First-principles data

## Ce3Ge7Ni2 (Cmmm)
r2SCAN results
density ρ: 7.56 g/cm3
energy relative to competing phases: 12 meV/atom
cohesive energy E_c: 4.71 eV/atom
electronic density of states at the Fermi level N(E_F): 0.39 per eV per atom

## MoIr2 (Pnma)
r2SCAN results
density ρ: 18.30 g/cm3
energy relative to competing phases: -8 meV/atom
cohesive energy E_c: 6.99 eV/atom
electronic density of states at the Fermi level N(E_F): 0.39 per eV per atom

## CHf8Pd48Ti8 (P3m1), spin polarization neglected
r2SCAN results
density ρ: 11.62 g/cm3
cohesive energy E_c: 5.19 eV/atom
electronic density of states at the Fermi level N(E_F): 0.394 per eV per atom

## HfPTi (Pnma)
r2SCAN results
density ρ: 8.87 g/cm3
energy relative to competing phases: -75 meV/atom
cohesive energy E_c: 6.02 eV/atom
electronic density of states at the Fermi level N(E_F): 0.72 per eV per atom